non-crystalline In–Ga–Zn oxide with [In]:[Ga]:[Zn] = 5:1:6, O atom (neighbours Ga at 1.85 Å (which has 4 O), Zn at 1.94 Å (4 O), In at 2.14 Å (6 O)), defect-free, quenched sample 7, 1 eV broadening, energy scale calibrated to ZnO's measured peak / LAK with a full core hole on r²SCAN geometries (remark: such values missed their lab check; a learned potential made the glass) / O K-edge absorption threshold (taken at a cross-section of 0.25 Mb): 532.12 eV / normalized first moment of the O K-edge XAS spectrum over 528–548 eV: 538.47 eV / energy of the 1st of 2 peaks in the oxygen K-edge X-ray absorption spectrum: 534.0 eV / absorption peak position E_peak at the O K edge (peak 2 of 2): 537.5 eV